Simulation summary

compound	system	functional	remark	result
amorphous Ga-Zn oxide (Ga:Zn = 1:1)	O atom (bonded to 1 Ga and 2 Zn; 3.72 Å from the defect) at interstitial H (charge +1; as a hydroxyl; nearest metals Ga at 2.4 Å, Ga at 2.5 Å, Zn at 2.8 Å, Zn at 2.8 Å and Ga at 3.0 Å)	DFT (r2SCAN)	such values missed their lab check; a learned potential made the glass	¹⁷O C_Q 5.11 MHz; electric field gradient asymmetry parameter 0.34
non-crystalline In-Ga oxide of metal composition In:Ga = 1:2	O atom (bonded to 1 In and 2 Ga; 3.97 Å from the defect) at an O vacancy with one H 2.3 Å away (charge -1; as H on metal; the missing O was bonded to 1 In and 3 Ga; the metals nearest to the vacant site are Ga at 1.6 Å, Ga at 1.7 Å, Ga at 2.3 Å, In at 2.7 Å and Ga at 3.3 Å)	DFT (r2SCAN)	such values missed their lab check; a learned potential made the glass; metals trap two of the electrons, and in HSE06 such forms are almost never as stable as charge +1	¹⁷O C_Q -5.44 MHz; electric field gradient asymmetry parameter 0.61
a-In–Ga–Zn–O with cation ratio In:Ga:Zn = 3:2:1	O atom (bonded to 3 In and 1 Zn; 3.62 Å from the defect) at interstitial H (charge -1; as a hydroxyl; nearest metals Ga at 2.3 Å, In at 2.5 Å, Ga at 2.5 Å, In at 2.6 Å and In at 2.9 Å)	HSE06 on r2SCAN geometries	such values missed their lab check; a learned potential made the glass; metals trap two of the electrons, and in HSE06 such forms are almost never as stable as charge +1; includes a lasting rearrangement of the glass	¹⁷O C_Q 1.96 MHz
non-crystalline In-Zn oxide of metal composition In:Zn = 1:2	O atom (bonded to 4 Zn; 3.09 Å from the defect) at an O vacancy (charge 0; the missing O was bonded to 1 In and 3 Zn; nearest metals Zn at 1.6 Å, In at 1.6 Å, Zn at 2.2 Å, Zn at 2.8 Å and In at 3.3 Å)	HSE06 on r2SCAN geometries	such values missed their lab check; a learned potential made the glass; it may ionize in a larger cell	¹⁷O C_Q 1.48 MHz
amorphous In-Zn oxide (In:Zn = 1:5)	O atom (bonded to 1 In and 2 Zn; 3.16 Å from the defect) at an O vacancy holding one H (charge -1; as H on metal; the missing O was bonded to 2 In and 2 Zn; nearest metals Zn at 1.8 Å, Zn at 2.0 Å, In at 2.3 Å, In at 2.7 Å and Zn at 3.4 Å)	DFT (r2SCAN)	such values missed their lab check; a learned potential made the glass; it may ionize in a larger cell; metals trap two of the electrons, and in HSE06 such forms are almost never as stable as charge +1	¹⁷O C_Q 3.10 MHz; electric field gradient asymmetry parameter 0.83
a-In–Ga–Zn–O with cation ratio In:Ga:Zn = 3:1:1	O atom (bonded to 3 In and 1 Ga at 1.82 to 2.39 Å), pristine, quenched model 8	LAK on r2SCAN geometries	such values missed their lab check; a learned potential made the glass	¹⁷O C_Q -2.27 MHz
amorphous Ga-Zn oxide (Ga:Zn = 5:1)	O atom (neighbours Ga at 1.86 Å (which has 4 O), Ga at 1.89 Å (4 O), Ga at 1.93 Å (5 O); 2.45 Å from the defect) at interstitial H (charge -1; as H on metal; nearest metals Ga at 1.7 Å, Ga at 1.8 Å, Ga at 2.8 Å, Ga at 3.0 Å and Ga at 3.6 Å)	DFT (r2SCAN)	such values missed their lab check; a learned potential made the glass; usually not the lowest form at this charge; includes a lasting rearrangement of the glass	¹⁷O C_Q 5.95 MHz; electric field gradient asymmetry parameter 0.35
a-In–Ga–Zn–O with cation ratio In:Ga:Zn = 2:1:1	O atom (of a hydroxyl; neighbours Ga at 1.87 Å (which has 4 O), In at 2.17 Å (6 O); H at 0.983 Å; 0.98 Å from the defect) at interstitial H (charge +1; as a hydroxyl; nearest metals Ga at 2.3 Å, In at 2.6 Å, In at 2.8 Å, Ga at 3.1 Å and In at 3.2 Å)	HSE06 on r2SCAN geometries	such values missed their lab check; a learned potential made the glass; includes a lasting rearrangement of the glass	¹⁷O C_Q 6.57 MHz; electric field gradient asymmetry parameter 0.66